Computed values

Within HSE, VCoNiSi₃ (R3m) (+1.5% uniaxial strain parallel to [11̄00]) is found to have a calculated band gap of 0.26 eV.

Within vdW-DF2, Pt₂Co₃Ni₂Al₇ (P2/m) (shear strain of +4.5% between the [010] and [100] directions) is found to have a calculated band gap of 0.00 eV.

Within r²SCAN, Sr₃Mn₂O₅ (Immm) is found to have a calculated band gap of 0.00 eV.

Within HSE, AuAg₂Sn₃ (P6₃/mmc) is found to have a calculated band gap of 0.00 eV.

Within GGA-PBEsol, SrNiMnGe₂ (I4̄m2) is found to have a calculated band gap of 0.00 eV.

Within HSE, CdHg₂ZnTe₄ (I4̄) (+1.6% biaxial strain parallel to (001), zero out-of-plane strain) is found to have a calculated band gap of 0.68 eV.

Hf₂Ir₂Co₂GaAl (P4̄m2) ((001) plane strained biaxially by -2.4%) was studied in PBEsol+DMFT, where its calculated band gap equals 0.00 eV.

Within r²SCAN, Co7AgCuSn3 (Imm2) is found to have a calculated band gap of 0.00 eV.

Within HSE, K5PdAgO2 (P4/mmm) is found to have a calculated band gap of 1.00 eV.

Li₆TaBiO₈ (Fmm2) (-1% uniaxial strain parallel to [010]) was studied in SCAN+rVV10, where its calculated band gap equals 2.73 eV.

Within DD-RSH-CAM, Li₂PdS₂ (Cmc2₁) is found to have a calculated band gap of 1.87 eV.

Within HSE, Sr₃LaRuZnO₈ (Amm2) ((100) plane strained biaxially by -0.8%) is found to have a calculated band gap of 2.36 eV.